Calculated properties

Task: estimate the r2SCAN result for B₂Ni₃PdZn₂ in Cm (without spin polarization).
Answer: density 8.58 g/cm³, cohesive energy 4.43 eV/atom and states at Fermi level 0.29 per eV per atom

Task: estimate the r2SCAN result for marcasite-type sodium superoxide.
Answer: density 2.31 g/cm³, energy above competing phases -45 meV/atom and cohesive energy 3.11 eV/atom
In experiments on it, the density is 2.25 g/cm³ (marcasite type (III), below -77 C).

Q: What does PBE give for Li2BaAs2 in I4/mmm?
A: The density is 4.49 g/cm³, the energy above competing phases is -24 meV/atom, the cohesive energy is 3.09 eV/atom and the states at Fermi level is 0.04 per eV per atom.

Q: What does r²SCAN+rVV10 give for I₁₄K₃Ti₃ in P-1?
A: The density is 4.28 g/cm³, the energy above competing phases is 52 meV/atom and the cohesive energy is 2.96 eV/atom.

Q: What does PBE give for LuIrC in P213?
A: The density is 14.18 g/cm³, the energy above competing phases is 179 meV/atom, the cohesive energy is 6.87 eV/atom and the states at Fermi level is 0.31 per eV per atom.

Task: estimate the r2SCAN result for alpha-bismuth oxide in P2₁/c.
Answer: density 9.27 g/cm³ and cohesive energy 3.90 eV/atom
Measurements on it find a density of 9200 kg/m³, or 9.2 g/cm³ (monoclinic) and a cohesive energy of 1735.6 kJ/mol (298 K, standard enthalpy of atomisation).

Q: What does r2SCAN give for AsIrMn in Pnma?
A: The density is 11.57 g/cm³, the cohesive energy is 4.73 eV/atom and the states at Fermi level is 0.44 per eV per atom.

Q: What does r²SCAN+rVV10 give for SSe₃SnTl₄ in Cc?
A: The density is 7.44 g/cm³, the energy above competing phases is 9 meV/atom and the cohesive energy is 3.15 eV/atom.

Task: estimate the r2SCAN result for PrRh2As2 in P4/nmm.
Answer: density 9.01 g/cm³, energy above competing phases 1 meV/atom and states at Fermi level 0.56 per eV per atom

Task: estimate the PBE result for BrF₅Pb₃ in Pmn2₁.
Answer: density 7.44 g/cm³, energy above competing phases 37 meV/atom and cohesive energy 3.88 eV/atom

Task: estimate the r²SCAN+rVV10 result for ordered RbAlSe₁.₅S₀.₅ in Cm.
Answer: density 3.38 g/cm³, energy above competing phases 31 meV/atom and cohesive energy 3.91 eV/atom

Task: estimate the r²SCAN+rVV10 result for Tl2PdBr4 in P4/mmm.
Answer: density 5.95 g/cm³ and cohesive energy 2.87 eV/atom

Task: estimate the r²SCAN+U result for Na₃Ni₄O₈ in P2/m.
Answer: density 4.66 g/cm³, energy above competing phases 11 meV/atom and states at Fermi level 0.09 per eV per atom

Task: estimate the PBE result for MgNi11H6 in P-3m1.
Answer: density 7.58 g/cm³, energy above competing phases 55 meV/atom, cohesive energy 3.75 eV/atom and states at Fermi level 0.89 per eV per atom

Q: What does r2SCAN give for Ce₂NTh in P4/nmm?
A: The density is 9.63 g/cm³, the energy above competing phases is 76 meV/atom, the cohesive energy is 5.46 eV/atom and the states at Fermi level is 1.40 per eV per atom.

Task: estimate the r²SCAN+rVV10 result for AsCaRu₂Si in P4/mmm.
Answer: density 6.62 g/cm³, energy above competing phases 40 meV/atom, cohesive energy 5.46 eV/atom and states at Fermi level 0.42 per eV per atom

Task: estimate the r2SCAN result for CrF₆Nb in I4/mmm.
Answer: density 3.14 g/cm³, energy above competing phases 69 meV/atom and cohesive energy 4.94 eV/atom

Q: What does r2SCAN give for GeO₆Se₂ in P2₁/c?
A: The density is 4.26 g/cm³, the energy above competing phases is -48 meV/atom and the cohesive energy is 4.01 eV/atom.
In the lab, it shows a density of 4.336 g/cm³ (α, monoclinic, single crystal, X-ray density from lattice parameters).

Q: What does r2SCAN give for Zr5Pb in P-62m?
A: The density is 7.87 g/cm³, the energy above competing phases is 82 meV/atom, the cohesive energy is 5.30 eV/atom and the states at Fermi level is 1.16 per eV per atom.

Q: What does r²SCAN+rVV10 give for ordered RbGaSe₀.₅S₁.₅ in Cm?
A: The density is 3.52 g/cm³, the energy above competing phases is 53 meV/atom and the cohesive energy is 3.64 eV/atom.

Q: What does HSE06+D3 give for Au₂LiS₄Ta in P2/m?
A: The density is 7.71 g/cm³ and the energy above competing phases is 155 meV/atom.

Task: estimate the r²SCAN+rVV10 result for Cs₄Fe₂O₃Te₂ in P-3m1.
Answer: density 4.73 g/cm³, energy above competing phases 46 meV/atom and cohesive energy 3.85 eV/atom

Q: What does r²SCAN+U give for F₂LiO₂V in P2₁?
A: The density is 3.14 g/cm³ and the energy above competing phases is 24 meV/atom.

Q: What does r2SCAN give for In₂MgSb₄Sn in I-42m?
A: The density is 5.10 g/cm³ and the energy above competing phases is 0 meV/atom.